When Mg3STe2 in P-3m1 (+2% biaxial strain in the (10-10) plane) is calculated with r2SCAN meta-GGA, the mean atomic volume is 24 Å^3/atom. We ran TM on CdBi3N in Pm-3m and found that its mean atomic volume is 24 Å^3/atom. When magnesium hafnium zirconium nitride (Mg3HfZr5N3) in Cm is calculated with r2SCAN meta-GGA (remark: doubtful), the mixing energy relative to MgZr2N and MgHf2N in the C2/m structure is -1.139 meV per atom. When Ag2CdGeS4 in I-42m (on the lattice of Ag2CdSnS4) is calculated with DFT-LDA (remark: without LO-TO splitting), the ω_max(Γ) is 335 cm^-1. We ran SOGGA on strontium manganese tin oxide (Sr2MnSnO6) in I4/m (remark: doubtful) and found that its reciprocal of the direction-averaged inverse hole effective mass is 2.537 m0. When ordered RhAsSe0.75S0.25 in R3 is calculated with GGA-PBEsol, the formation energy per atom is -0.6 eV/atom. When MgScCuSn intermetallic in F-43m is calculated with HSE06 hybrid DFT (remark: doubtful), the average DOS within approximately ±0.2 eV of the Fermi level is 0.338 states/eV per atom and the average Fermi velocity is 4.779 10⁵ m/s. When TiNb3 in P4/nmm is calculated with GGA-PBEsol, the average DOS within approximately ±0.2 eV of the Fermi level is 1.702 states/eV per atom. When ordered Ta0.5Nb1.5CN in P-6m2 is calculated with RPA@r2SCAN, the formation energy per atom is -0.9 eV/atom. When Ag4Zn2Ga intermetallic in Cmmm is calculated with PET-OMat-S (machine-learned potential), the formation energy per atom is 0.0 eV/atom. We ran PET-OMat-S (machine-learned potential) on CuAgB2Se4 in P-1 and found that its bulk elastic modulus is 28 GPa. When Cd2Zn2S3Se in P3m1 is calculated with GGA-PBEsol, the lowest optical-branch frequency at the BZ center (negative for an imaginary mode) is 28.53 cm^-1. When AsO in P-1 is calculated with rVV10, the mean atomic volume is 16 Å^3/atom. We ran HISS on LiHf2Ti in P4/mmm and found that its bulk elastic modulus is 64 GPa. We ran RPA@r2SCAN on NbNi2Si3 in P-4m2 and found that its formation energy per atom is -0.3 eV/atom. When HfFe4Au intermetallic in F-43m is calculated with r2SCAN+rVV10, the mean atomic volume is 14 Å^3/atom. We ran PET-OMat-S (machine-learned potential) on V3Mo3Au2 intermetallic in R32 and found that its GH is 64.16 GPa, its E_Hill is 174.9 GPa, its c11 is 296.2 GPa, its c12 is 172.1 GPa, its c13 is 175.8 GPa and its c33 is 279.5 GPa. When CsPbCO3F in P-6m2 (+0.5% biaxial strain in the (0001) plane) is calculated with PET-OMat-S (machine-learned potential), the strain-induced change in total energy is 0.245 meV per atom and the avg. in-plane stress (+ = tension) is 0.412 GPa. We ran GGA-PBEsol on RbTaSI4 in C2 and found that its formation energy per atom is -1.0 eV/atom. When Ni2CuZn intermetallic in C2/m is calculated with PET-OMat-S (machine-learned potential) (remark: without LO-TO splitting), the ω_max(Γ) is 277 cm^-1. When B2Ga2Al3P7 in R3m is calculated with PET-OMat-S (machine-learned potential), the bulk elastic modulus is 92 GPa. When GaB3P3Sb in Cm is calculated with GGA-PBEsol, the bulk elastic modulus is 123 GPa. When HfZrMoRh intermetallic in P4mm (at 3 GPa) is calculated with GGA-PBEsol, the mean atomic volume is 17 Å^3/atom. When TiIrAl4 intermetallic in Cmmm is calculated with MS1, the average DOS within approximately ±0.2 eV of the Fermi level is 0.608 states/eV per atom. We ran HSE06 hybrid DFT on Ba2Sb2O7 in C2/m and found that its computed band gap is 4.1 eV. When indium gallium aluminum arsenide (InGa5AlAs7) in R3m is calculated with HSE06 hybrid DFT, the mean atomic volume is 24 Å^3/atom. When CoSnCl5F in P1 (at 2 GPa) is calculated with HISS, the computed band gap is 4.4 eV. When CsYIn2I4Br2 in P1 is calculated with AM05, the computed band gap is 2.3 eV. We ran PET-OMat-S (machine-learned potential) on Co4PtNi intermetallic in P6/mmm (remark: without LO-TO splitting) and found that its ω_max(Γ) is 277 cm^-1. We ran GGA-PBEsol on YCuSSe in P3m1 and found that its mean atomic volume is 21 Å^3/atom. We ran GGA-PBEsol on NbRhCo4 intermetallic in F-43m and found that its bulk elastic modulus is 240 GPa. We ran GGA-PBEsol on zinc monoselenide (+1% uniaxial strain along [110]) and found that its strain-induced change in total energy is 0.492 meV per atom and its uniaxial stress σ (positive in tension) is 0.778 GPa.